Simulation summary

According to r2SCAN+rVV10, Si(OEt)4 adsorbed on bare Cu(111) (0.67 intact molecules per nm²) has a shortest interfacial O-Cu bond, adsorbate O to substrate Cu of 2.35 Å and a largest adsorption-induced change in C-O bond length of 0.021 Å.

At the r2SCAN+rVV10 level, SiMe3(OMe) adsorbed on bare Cu2O(111) (0.81 intact molecules per nm²) shows a shortest interfacial O-Cu bond, adsorbate O to substrate Cu of 1.95 Å, a largest adsorption-induced change in Si-O bond length of 0.064 Å, a largest adsorption-induced change in C-O bond length of 0.038 Å and a largest adsorption-induced change in Si-C bond length of -0.020 Å.